Computed values

At the HSE06 hybrid DFT level, Sc3Hf3MnTeSe [P-6, no. 174] (ferromagnetic order) (remark: doubtful: it includes the strain energy of another functional's geometry) shows a formation energy of -0.53 eV/atom. According to DFT-LDA, Sn2GeTe6 [R-3, no. 148] (remark: doubtful: it includes the strain energy of another functional's geometry) has a formation energy of -0.08 eV/atom. At the optB86b-vdW level, calcium platinum silicide (CaPtSi3) [Cmmm, no. 65] (remark: doubtful: it includes the strain energy of another functional's geometry) shows a formation energy of -0.60 eV/atom. At the r2SCAN meta-GGA level, InGa4PAs4 [R3m] shows a formation energy of -0.42 eV/atom.